First-principles data

We ran HSE06 on Cd1 Hg2 Mg1 Se4 in I4̄2m and found that its calculated Eg (direct) is 1.09 eV, its mass per unit volume is 6.21 g/cc and its decomposition energy ΔEd (compound minus competing phases) is 8 meV atom⁻¹.
When AgBSe2 in C2 is calculated with HSE06, the calculated Eg (direct) is 2.47 eV and the calculated Eg (with SOC) is 2.43 eV.